Calculated properties

NaScHfO4 in Pmc21
functional: r2SCAN meta-GGA
mean atomic volume: 12.1 Å^3/atom

Th2Cu2Au in P4/mbm
functional: r2SCAN meta-GGA
mass density: 12.17 g/cm³
energy relative to competing phases: 54 meV per atom
cohesive energy per atom: 4.93 eV per atom
D(EF): 0.79 per eV per atom

hexagonal La2O3 in P-3m1, Cl_i defect
functional: r²SCAN, against HSE06's band edges
EC − ED: 3.65 eV
defect acceptor level above the valence band edge: 2.14 eV
energy separation between the deepest defect level and the nearest band edge: 2.14 eV

rock salt LaAs(100) surface
functional: r2SCAN meta-GGA
specific surface energy: 0.63 J/m²

Mg31ReC48 in Cm
functional: HSE06 hybrid DFT
theoretical bandgap energy: 1.37 eV

Pb7MnZr8O24 in Pm
functional: GGA-PBEsol
remark: the magnetic order is undecided
maximum on-site magnetic moment: 3.90 Bohr magnetons
Js: 0.11 T
ferromagnetic stabilization energy relative to the lowest competing magnetic order: 0.0 meV per magnetic atom

Ti6Fe7Al17 in Fm-3m
functional: r2SCAN meta-GGA
maximum on-site magnetic moment: 2.19 Bohr magnetons
Js: 0.05 T
magnitude of the spin polarization at the Fermi level: 24 %
ferromagnetic stabilization energy relative to the lowest competing magnetic order: -110.1 meV per magnetic atom

LiAuS in Fddd
functional: HSE06 hybrid DFT
theoretical minimum vertical gap between the valence and conduction bands: 2.22 eV
theoretical Eg (with SOC): 1.90 eV

InGaSe3 in P61
functional: r²SCAN+rVV10, averaged at 300 K
direction-averaged hole mass: 2.20 mₑ

LaScGe in I4/mmm
functional: GGA-PBEsol
net magnetization: 0.00 μB/atom

pyrochlore Ho2Mn2O7(211) surface
functional: r2SCAN meta-GGA
adsorption energy of NH3 at a cation site: -1.71 eV

BaAl2Si2(001) surface in Pnma
functional: r2SCAN meta-GGA
work function: 2.92 eV